Computed values

crystal, space group, case, lab value, functional, result
monoclinic KCuF4, P2_1/m, -, -, r2SCAN, ΔHf -2.20 eV per atom
cubic GdNi4Au, F-43m, -, -, r2SCAN, V/N 14.0 Å3/atom
trigonal CsSb(PO4)2, P-3, -, -, HSE06, calculated direct gap Eg^dir 5.48 eV; crystallographic density Dx 3.82 g/cm³; E_hull (compound itself excluded from the hull) -40 meV/atom
cubic SnS2, Fd-3m, -, "SnS2 (CdI2 type (C6), P-3m1): smallest direct gap 2.88 eV (direct transition, optical absorption)", HSE06, calculated direct gap Eg^dir 2.20 eV
Y2BiS3Cl3, Pmmn, -, -, HSE06, calculated energy gap 2.57 eV
orthorhombic ZrFe2Co4P4, Amm2, -, -, r2SCAN, shear modulus μ 118.5 GPa; elastic modulus (E) 294 GPa
tetragonal NpAsS, P4/nmm, -, -, r2SCAN, crystallographic density Dx 8.87 g/cm³; cohesive energy (E_coh) 5.00 eV per atom
tetragonal ZrTa7WS, P4/nmm, no spin, -, PBE, cohesive energy (E_coh) 7.75 eV per atom; DOS at the Fermi level 1.00 per eV per atom
NiMnI2, R3m, -, -, r2SCAN+rVV10, crystallographic density Dx 5.94 g/cm³; E_hull (compound itself excluded from the hull) 417 meV/atom; cohesive energy (E_coh) 3.01 eV per atom
orthorhombic MnClF, Pmmn, -, -, r2SCAN+rVV10, largest local moment 4.14 μ_B; net magnetization 0.00 T; energetic preference for ferromagnetism over the lowest-lying alternative ordering -35.2 meV per magnetic atom
orthorhombic Rb2NiO3, Cmcm, -, -, r2SCAN, crystallographic density Dx 3.92 g/cm³; cohesive energy (E_coh) 3.65 eV per atom
tetragonal LiCaUF8, I-4, -, -, r2SCAN, crystallographic density Dx 4.87 g/cm³; E_hull (compound itself excluded from the hull) 49 meV/atom; cohesive energy (E_coh) 5.25 eV per atom